* Rb2CuCl2Br2 [Cmce], (001) surface, 10.7 Å film: r2SCAN meta-GGA electron affinity (EA) 5.52 eV